DFT results

r2SCAN+rVV10 gives a surface Ti atom (bonded to 8 Si, and to Cl and Al of the adsorbate; 0.1 Å above the adsorbate-free surface's top heavy atom) beside reacted AlMeCl2 (inserted into a surface bond) on clean C54-TiSi₂(001) slab (0.64 nm⁻² coverage) (remark: the thin slab distorts; the surface is metastable, as it has a lower form; other products may be lower) a minimum Ti–Si bond length of 2.55 Å, a longest Ti-Si bond distance of 2.86 Å, a distance from surface Ti to the bonded Cl atom of the adsorbate of 2.55 Å and a distance from surface Ti to the bonded Al atom of the adsorbate of 3.10 Å.